Computed values

crystal	space group	system	method	remark	result	experiment
SnSi3C2Ge2	Fmm2	neutral Si vacancy (site 1 of 2), 32-atom cell, from the pure elements	PET-MAD-S 1.6 (machine-learned potential)	doubtful: it relaxed to a cell whose proportions differ from the given one's by over 8%	energy of formation -0.11 eV	-
Sc4AuGa3(110) slab	P4/mmm, no. 123	11.8 Å film	r2SCAN+D3(BJ)-ATM	doubtful: it includes the strain energy of another functional's geometry	surface energy per unit area 1.40 J m-2	-
Zn3Sb2(100) slab	P-1, no. 2	8.4 Å film	WC	-	IP 4.29 eV	-
SrCoSi(100) slab	P4/nmm, no. 129	3.9 Å film	PBEsol+DMFT	-	maximum dynamically screened moment of a d shell in the paramagnetic state 0.174 μB; maximum equal-time d-shell moment 1.341 μB; quasiparticle mass enhancement 1.175	-
Hf6GaSb2	P-62m, no. 189	-	DFT-PBEsol	-	K0 131 GPa	-
Ca2MgCu4	I4/mcm	(101) surface, 12.0 Å film	DFT-r2SCAN	-	calculated Eg 0.00 eV	-
La8Bi3Te4Se	R-3m, no. 166	substitutional W on the Bi site, 1 in 6	PET-OMat-S (machine-learned potential)	-	substitution energy E_sub 4.68 eV	-
Sr2Nb2O7(110) slab	C2/m, no. 12	16.9 Å film	HSE03	-	calculated Eg 5.29 eV	bulk Sr2Nb2O7 (phase not stated): band gap = 3.9 eV (indirect, with tail to 3.4 eV, photoelectrolysis quantum efficiency)
LaHCl2	R3m, no. 160	-	rVV10	-	effective mass of electrons 4.18 m0	-
VSbRh6	P4/mmm	-	DFT-r2SCAN	-	volume per atom 14.3 Å³ per atom	-
Hf3Si(111) slab	Pm-3m, no. 221	7.3 Å film	DFT-r2SCAN	-	calculated Eg 0.00 eV	-
SrCu2AsSb	P4/nmm, no. 129	-	OFR2	-	calculated Eg 0.00 eV	-
TiPtIn	P-62m, no. 189	-	WC	-	D(E) averaged from about 0.4 eV below to about 0.4 eV above EF 0.676 states/eV per atom; near-EF spin polarization 9.52 %; maximum site-projected spin moment 0.294 μB	-
CuSnSb2	I-42d, no. 122	neutral Sb-site vacancy, 32-atom cell	EV93	-	D(E) averaged from about 0.4 eV below to about 0.4 eV above EF 0.518 states/eV per atom	-
TiNb5C3	R3, no. 146	neutral Nb-site vacancy (site 3 of 3), 36-atom cell	DFT-r2SCAN	-	average displacement of first-nearest-neighbor atoms away from the defect site 0.072 Å; maximum change in position of a host atom 0.091 Å	-
Cs2PbPdCl6	Fm-3m, no. 225	neutral Cl-site vacancy, 40-atom cell	DFT-r2SCAN	-	D(E) averaged from about 0.4 eV below to about 0.4 eV above EF 0.333 states/eV per atom	-